Calculated properties

LDA run on cubic Cr3Te in Fm-3m finished: mass per unit volume = 9.178 g/cc, average nearest-neighbor distance = 2.554 angstrom, lattice constant a = 5.899 angstrom, Cr-site bond length averaged over the 8 nearest neighbours = 2.554 angstrom
PBEsol run on SnGe7C4 in Cm finished: mass per unit volume = 5.855 g/cc, average nearest-neighbor distance = 1.952 angstrom, lattice constant a = 13.39 angstrom, unit cell dimension b = 3.467 angstrom, unit cell dimension c = 8.581 angstrom, conventional-cell β = 106.0 deg
PBEsol run on rhombohedral RuCo in R-3m (remark: not the ground state) finished: mass per unit volume = 11.16 g/cc, average nearest-neighbor distance = 2.545 angstrom, lattice constant a = 2.581 angstrom, unit cell dimension c = 12.38 angstrom, shortest interatomic distance involving Ru = 2.545 angstrom
PBEsol run on trigonal Cd2HgSe3 in P3m1 finished: mass per unit volume = 6.430 g/cc, average nearest-neighbor distance = 2.643 angstrom, lattice constant a = 4.323 angstrom, unit cell dimension c = 10.57 angstrom, Hg-site bond length averaged over the 4 nearest neighbours = 2.655 angstrom
PBEsol run on triclinic TlKAs2F12 in P-1 finished: mass per unit volume = 4.253 g/cc, average nearest-neighbor distance = 1.903 angstrom, lattice constant a = 4.998 angstrom, unit cell dimension b = 5.001 angstrom, unit cell dimension c = 10.03 angstrom, Tl-site bond length averaged over the 12 nearest neighbours = 3.027 angstrom
r2SCAN run on monoclinic TaW2MoSi8 in P2/m finished: mass per unit volume = 8.799 g/cc, average nearest-neighbor distance = 2.616 angstrom, lattice constant a = 4.557 angstrom, unit cell dimension b = 4.559 angstrom, unit cell dimension c = 7.896 angstrom, conventional-cell β = 90.05 deg
r2SCAN+D3(BJ) run on InB7P8 in Pmm2 finished: mass per unit volume = 2.579 g/cc, average nearest-neighbor distance = 1.894 angstrom, lattice constant a = 3.295 angstrom, unit cell dimension b = 14.61 angstrom, unit cell dimension c = 5.863 angstrom, In-site bond length averaged over the 3 nearest neighbours = 2.163 angstrom
PBEsol run on orthorhombic ZrVSi2 in Pmc21 finished: mass per unit volume = 5.410 g/cc, average nearest-neighbor distance = 2.487 angstrom, lattice constant a = 3.684 angstrom, unit cell dimension b = 5.043 angstrom, unit cell dimension c = 6.554 angstrom, V-site bond length averaged over the 7 nearest neighbours = 2.639 angstrom
PBE run on orthorhombic MnFe2CoPd8 in Pmm2 finished: mass per unit volume = 10.31 g/cc, average nearest-neighbor distance = 2.692 angstrom, lattice constant a = 3.855 angstrom, unit cell dimension b = 3.870 angstrom, unit cell dimension c = 11.63 angstrom, Pd-site bond length averaged over the 12 nearest neighbours = 2.739 angstrom
PBE run on tetragonal CuNi2O3 in I4/mmm finished: mass per unit volume = 6.713 g/cc, average nearest-neighbor distance = 2.060 angstrom
PBEsol run on Mn2Ni4PbGa in R-3m finished: mass per unit volume = 10.02 g/cc, average nearest-neighbor distance = 2.441 angstrom, lattice constant a = 4.130 angstrom, unit cell dimension c = 20.93 angstrom, Pb-site bond length averaged over the 14 nearest neighbours = 2.801 angstrom
PBEsol run on hexagonal ScInO3 in P63/mmc finished: mass per unit volume = 5.381 g/cc, average nearest-neighbor distance = 2.105 angstrom, lattice constant a = 3.481 angstrom, unit cell dimension c = 12.22 angstrom, In-site bond length averaged over the 5 nearest neighbours = 2.066 angstrom
r2SCAN run on hexagonal MgCo6Sn6 in P6/mmm finished: mass per unit volume = 8.815 g/cc, average nearest-neighbor distance = 2.623 angstrom, lattice constant a = 5.325 angstrom, unit cell dimension c = 8.364 angstrom, average distance from the Sn site to its first coordination shell = 2.661 angstrom
PBE run on orthorhombic W2TeO9 in Imma, Imma ordered phase, 44% dissimilar pairs finished: mass per unit volume = 5.840 g/cc, average nearest-neighbor distance = 1.906 angstrom, lattice constant a = 7.392 angstrom, unit cell dimension b = 7.653 angstrom, unit cell dimension c = 12.85 angstrom
r2SCAN+D3(BJ) run on trigonal ordered AlSe0.75S0.25 in P3m1 finished: mass per unit volume = 3.255 g/cc, average nearest-neighbor distance = 2.407 angstrom, lattice constant a = 3.693 angstrom, unit cell dimension c = 32.55 angstrom, Al-site bond length averaged over the 4 nearest neighbours = 2.449 angstrom
PBEsol run on monoclinic Ag3In4Bi in Pm finished: mass per unit volume = 9.051 g/cc, average nearest-neighbor distance = 2.876 angstrom, lattice constant a = 5.445 angstrom, unit cell dimension b = 4.597 angstrom, unit cell dimension c = 7.290 angstrom, conventional-cell β = 94.36 deg